Calculated properties

Q: What does rev-vdW-DF2 give for an ordered monolayer of the carboxylic acid C12H24O2 (R-COOH → RCOO* + H*, R = undecyl, H* on a surface anion) on clean AlN(101̄0) surface (3.24 molecules per nm², 1 per cell) (remark: this kind of calculation missed its lab check; such tilts were far too large)?
A: The inclination of the molecular tails to the surface normal is 52 °.